Calculated properties

RPBE gives an unsaturated Ge bond with Ge_2Si back-bonds near the SiO2/Si0.25Ge0.75(001) interface, Si0.25Ge0.75 being strain-free (0.5 Å into the Si0.25Ge0.75 from interface 2, total charge 0, reaction: Ge• + HCl → Ge-Cl + H) (remark: one path at one site in one model; the released atom ends up bonded, not free; the climb out of an intermediate well exceeds this barrier; more than one step, with one saddle converged; the reactants have a lower arrangement; not checked against measurements) a forward barrier of 0.10 eV. DFT-HSE06 predicts that an undercoordinated Si atom with three C neighbours near the interface of 4H-SiC/SiO2 on the polar faces of the 4H-SiC (0.8 Å into the 4H-SiC from interface 1, the Si face, (0001), of 4H-SiC against SiO2, total charge 0, reaction: Si-H + H′2 → Si-H′ + HH′) (remark: one path at one site in one model; an end point may not be fully relaxed; the reactants have a lower arrangement; this method missed its lab check) has a forward barrier of 2.70 eV. HISS gives O-vacancy defect near the interface of an amorphous ZrO2 film on amorphous Al2O3 (5.4 Å into the amorphous ZrO2 from interface 1, total charge 0, reaction: the O vacancy + H2 → 2 H on its cations) (remark: one path at one site in one model; the start was held apart, and is no minimum; the H2 is bound to the site; a doubtful saddle; no saddle lies above both ends; the climb out of an intermediate well exceeds this barrier; more than one step, with one saddle converged; not checked against measurements) a forward barrier of 0.00 eV. RPBE predicts that missing O atom near the interface of amorphous SiO2 with amorphous InGaZnO4, atomistic model 2 (0.5 Å into the amorphous InGaZnO4 from interface 2, total charge 0, reaction: the O vacancy + H2 → 2 H on its cations) (remark: one path at one site in one model; not checked against measurements) has a forward barrier of 1.29 eV, a reverse barrier of 2.18 eV and a reaction energy (final less initial state) of -0.89 eV. r2SCAN+rVV10 gives a regular Hf-O bond near the interface of HfO2/nitrided SiO2 on Si(001) (1.1 Å into the amorphous SiO2 from interface 2, the first interface of SiO2 with HfO2, total charge 0, reaction: Hf-O + HF → Hf-F + H-O) (remark: one path at one site in one model; may include a change elsewhere in the stack; not checked against measurements) a forward barrier of 1.67 eV. DFT-HSE06 gives the Si-O• defect near the SiO2/Si(111) interface in interface model 2 (0.7 Å into the amorphous SiO2 from interface 2, total charge 0, reaction: O-H → bare O + H in a nearby bond) (remark: one path at one site in one model; not checked against measurements) a forward barrier of 2.93 eV, a reverse barrier of 0.74 eV and a reaction energy (final less initial state) of 2.20 eV. LC-ωPBE gives a Ge dangling bond (backed by two Si and one Ge) near the interface of SiO2 on relaxed Si0.75Ge0.25(001) (0.9 Å into the Si0.75Ge0.25 from interface 1, total charge 0, reaction: Ge• + HCl → Ge-Cl + H) (remark: one path at one site in one model; the released atom ends up bonded, not free; an end point may not be fully relaxed; the climb out of an intermediate well exceeds this barrier; more than one step, with one saddle converged; the path dips below its start; not checked against measurements) a forward barrier of 0.46 eV. DFT-HSE06 predicts that an N vacancy near the Si3N4/Al0.25Ga0.75N interface, polar faces of Al0.25Ga0.75N (3.9 Å into the Al0.25Ga0.75N from interface 1, the metal face, (0001), of Al0.25Ga0.75N against Si3N4, total charge +1, reaction: the N vacancy + H2 → 2 H on its cations) (remark: one path at one site in one model; not checked against measurements) has a forward barrier of 0.18 eV, a reverse barrier of 2.32 eV and a reaction energy (final less initial state) of -2.14 eV. HISS gives a Si dangling bond (backed by one Ge, one O and one Si) near the interface of HfO2/SiO2 on Si0.5Ge0.5(001) strained to Si (0.7 Å into the Si0.5Ge0.5 from interface 1, the upper (001) face of Si0.5Ge0.5 against SiO2, total charge +1, reaction: Si-H + H on an anion → bare Si + H2) (remark: one path at one site in one model; the same calculation in HSE06 missed its lab check) a forward barrier of 0.33 eV, a reverse barrier of 0.22 eV and a reaction energy (final less initial state) of 0.11 eV. r2SCAN+rVV10 predicts that a regular Si-O bond near the interface of SiO2 on Si0.5Ge0.5(001) strained to Si (0.6 Å into the Si0.5Ge0.5 from interface 1, total charge 0, reaction: Si-O + NH3 → Si-NH2 + H-O) (remark: one path at one site in one model; the bonds that change differ from those named; more than one step, with one saddle converged; not checked against measurements) has a forward barrier of 1.77 eV and a reverse barrier of 0.26 eV. DFT-r2SCAN predicts that a Ge dangling bond back-bonded to three Ge atoms near the HfO2/Ge(001) interface (0.7 Å into the Ge from interface 2, the lower (001) face of Ge against HfO2, total charge 0, reaction: Ge-H → bare Ge + H on a nearby anion) (remark: one path at one site in one model; not checked against measurements) has a forward barrier of 0.67 eV, a reverse barrier of 1.34 eV and a reaction energy (final less initial state) of -0.66 eV. LC-ωPBE predicts that O-vacancy defect near the interface of an amorphous Al2O3 film on amorphous SiO2 (0.9 Å into the amorphous SiO2 from interface 1, total charge 0, reaction: Si-Si + a free H atom → Si• + H-Si, or a bridge of H) (remark: one path at one site in one model; the reactants have a lower arrangement; not checked against measurements) has a forward barrier of 0.11 eV and a reaction energy (final less initial state) of -0.22 eV.